Formula, System, Functional, Remark, Result
β-Si3N4(10-10) with 4.5 NH2 and 4.5 NH per nm², "etch step (*N)3Si(NH2) + HCl(g) → (*N)3SiCl + NH3(g) (HCl replacing NH2), 1.32 nm² cell", r2SCAN+rVV10, this method missed its lab check on barriers; a higher saddle may lie on the way; a lower path may exist; the saddle covers only a later part of the step, TS energy relative to isolated reactants -0.15 eV
hydrogenated amorphous silicon carbide (SiC:H) with 42% H (modelled as Si40C44H60), "reaction Si-H + CH3OH → Si-OCH3 + H2 of one molecule with one Si-H bond, at one 1.49 Å bond picked for a low transition state, with the attacked Si bonded to 1 H and 3 C, and the leaving H to 1 Si", rev-vdW-DF2 on r2SCAN+rVV10 geometries, "barely checked against measurements; the glass is a bond-switching model; probably about 0.2 eV too low, to judge by coupled cluster on molecules", transition-state energy relative to the gas-phase molecule and pristine glass 1.11 eV; transition-state energy above the molecule's lowest state beside the bond 1.47 eV
(110) surface of silicon with one H atop every top-layer Si atom, "etch step (*Si)(*SiH)2SiI + I(g) → (*SiH)2SiI2 + *Si• (I• breaking the Si-Si back bond), A = 1.25 nm² per surface cell", HSE06-D3(BJ)//r2SCAN+rVV10 with a ωB97M-V cluster correction, r2SCAN+rVV10 missed its lab check on barriers; semilocal DFT tends to lower or remove radicals' barriers; without the halogen atom's spin-orbit coupling, transition state energy with respect to the separated reactants 0.51 eV
"2×1-reconstructed Si₀.₅Ge₀.₅(100) surface, one Cl per dimer atom", "etch step (*Ge)2SiCl2 + Cl(g) → (*Ge)SiCl3 + *Ge• (Cl• breaking the Si-Ge back bond, from the Si side; once the site has reacted with 1 Cl2), 1.22 nm² cell, Si site starting with 2.03 and 2.09 Å bonds to Cl and 2.37 and 2.43 Å bonds to Ge", HSE06-D3(BJ)//r2SCAN+rVV10, this method missed its lab check on barriers; a higher saddle may lie on the way; includes the strain of a crowded layer; one random arrangement of the alloy; semilocal DFT tends to lower or remove radicals' barriers; the path was followed in a higher electronic state; the saddle covers only a later part of the step; the saddle may be that of another motion; without the halogen atom's spin-orbit coupling, transition state energy with respect to the separated reactants -0.28 eV
Si₂₂C₂₂O₃₃H₆₆ model of organosilicate glass (SiCOH) with a methyl-to-silicon ratio of 1, "reaction Si-CH3 + CH3OH → Si-OCH3 + CH4 of one molecule with one Si-CH3 bond, scission of a representative 1.84 Å bond, with 3 O and 1 C around the attacked silicon and 3 H and 1 Si around the leaving carbon, whose other bonds lie 110°, 111° and 112° from it", r2SCAN+rVV10, "barely checked against measurements; the glass is a bond-switching model; probably about 0.2 eV too low, to judge by coupled cluster on molecules", transition-state energy relative to the gas-phase molecule and pristine glass 1.78 eV; transition-state energy above the molecule's lowest state beside the bond 1.85 eV
α-cristobalite SiO2(101) with 4.9 single silanols per nm², "etch step (*O)3Si(CH3) + Cl(g) → (*O)3Si(CH2•) + HCl(g) (Cl• taking H), 1.63 nm² cell", HSE06-D3(BJ)//r2SCAN+rVV10, this method missed its lab check on barriers; semilocal DFT tends to lower or remove radicals' barriers; without the halogen atom's spin-orbit coupling, TS energy relative to isolated reactants -0.23 eV
vitreous Al₂SiO₅, "reaction Al-O + NH3 → Al-NH2 + H-O of one molecule with one Al-O bond, mean from a sample of 2 typical bonds", r2SCAN+rVV10, "barely checked against measurements; a learned potential made the glass; probably about 0.2 eV too low, to judge by coupled cluster on molecules; the search is unsure in glasses with a metal; at some sites the attacked bond doesn't fully break", transition-state energy relative to the gas-phase molecule and pristine glass 2.78 eV
clean GaN(10-10) surface, "reaction NH3(g) → NH2* + H* (dissociative adsorption; NH2 goes to the B atom and H to the N atom) at two bonded surface atoms (bare B and bare N), lateral cell area of 1.32 nm²", r2SCAN+rVV10, this method missed its lab check on barriers; a higher saddle may lie on the way, E_TS relative to separated reactants 0.03 eV; reverse barrier 1.28 eV
vitreous Si₂N₂O, "reaction Si-N + CH3OH → Si-OCH3 + H-N of one molecule with one Si-N bond, single site selected for a low product, r(Si–N) = 1.74 Å, 1 O + 3 N on the attacked Si, 3 Si on the leaving N, angles to the bond 115°/121°", r2SCAN+rVV10, "barely checked against measurements; a learned potential made the glass; probably about 0.2 eV too low, to judge by coupled cluster on molecules; the attacked bond doesn't fully break", transition-state energy relative to the gas-phase molecule and pristine glass 1.57 eV
vitreous LaAlO₃, "reaction Al-O + H2 → Al-H + H-O of one molecule with one Al-O bond, for one 1.76 Å Al–O bond chosen for a low-energy transition state, attacked Al bonded to 4 O, leaving O bonded to 1 Al and 3 La at 84°, 123° and 131° to that bond", r2SCAN+rVV10, "barely checked against measurements; a learned potential made the glass; other bonds change too; probably about 0.2 eV too low, to judge by coupled cluster on molecules; the search is unsure in glasses with a metal; the attacked bond doesn't fully break; a higher saddle may lie on the way", transition-state energy relative to the gas-phase molecule and pristine glass 1.01 eV
"Ge(100)-(2×1), with one OH and one H on each dimer, and every OH on the same side of the row", "etch step (*Ge)2(*GeH)Ge(OH) + HCl(g) → (*Ge)(*GeH)GeCl(OH) + *GeH (HCl breaking the Ge-Ge back bond), at the Ge that starts bonded to O at 1.80, Ge at 2.44, Ge at 2.45 and Ge at 2.52 Å, whose 2.45 Å bond breaks, 1.28 nm² cell", HSE06-D3(BJ)//r2SCAN+rVV10 with a ωB97M-V cluster correction, r2SCAN+rVV10 missed its lab check on barriers; a higher saddle may lie on the way; a lower path may exist; the saddle covers only a later part of the step, TS energy relative to isolated reactants 1.68 eV
vitreous CaMgSi₂O₆, "reaction Mg-O + NH3 → Mg-NH2 + H-O of one molecule with one Mg-O bond, mean from a sample of 3 typical bonds", r2SCAN+rVV10, "barely checked against measurements; a learned potential made the glass; probably about 0.2 eV too low, to judge by coupled cluster on molecules; the search is unsure in glasses with a metal; many such bonds gave no path; at some sites the attacked bond doesn't fully break; at some sites the product is barely a minimum", transition-state energy relative to the gas-phase molecule and pristine glass 1.70 eV
amorphous GeSe, "reaction Ge-Se + H2 → Ge-H + H-Se of one molecule with one Ge-Se bond, mean over 3 typical bonds", r2SCAN+rVV10, "barely checked against measurements; a learned potential made the glass; probably about 0.2 eV too low, to judge by coupled cluster on molecules; many such bonds gave no path; at some sites the attacked bond doesn't fully break; at some sites it includes a lasting rearrangement of the glass", transition-state energy relative to the gas-phase molecule and pristine glass 1.86 eV
borophosphosilicate glass with three B and two P to 14 Si (modelled as Si28B6P4O75), "reaction Si-O + HBr → Si-Br + H-O of one molecule with one Si-O bond, at one 1.62 Å bond picked for a low transition state, with the attacked Si bonded to 4 O, and the leaving O to 2 Si at an angle of 137° to the bond", r2SCAN+rVV10, "barely checked against measurements; the glass is a bond-switching model; probably about 0.2 eV too low, to judge by coupled cluster on molecules", transition-state energy relative to the gas-phase molecule and pristine glass 0.88 eV; transition-state energy above the molecule's lowest state beside the bond 1.28 eV
fluorosilicate glass (SiOF) with 7% F (modelled as Si36F8O68), "reaction Si-O + H2S → Si-SH + H-O of one molecule with one Si-O bond, at one 1.63 Å bond picked for a low transition state, with the attacked Si bonded to 4 O, and the leaving O to 2 Si at an angle of 132° to the bond", r2SCAN+rVV10, "barely checked against measurements; the glass is a bond-switching model; probably about 0.2 eV too low, to judge by coupled cluster on molecules; the highest of 2 saddles", transition-state energy relative to the gas-phase molecule and pristine glass 1.25 eV; transition-state energy above the molecule's lowest state beside the bond 1.74 eV
amorphous GeO2, "reaction Ge-O + HCl → Ge-Cl + H-O of one molecule with one Ge-O bond, at one 1.74 Å bond picked for a low product, with the attacked Ge bonded to 4 O, and the leaving O to 2 Ge at an angle of 136° to the bond", r2SCAN+rVV10, "barely checked against measurements; a learned potential made the glass; probably about 0.2 eV too low, to judge by coupled cluster on molecules; the attacked bond doesn't fully break", transition-state energy relative to the gas-phase molecule and pristine glass 0.20 eV; transition-state energy above the molecule's lowest state beside the bond 0.68 eV